Simulation summary

When PuCe₃Cs₃Se₈ (R-3m) is calculated with r2SCAN+rVV10, the cell volume per atom is 36.0 Å3/atom.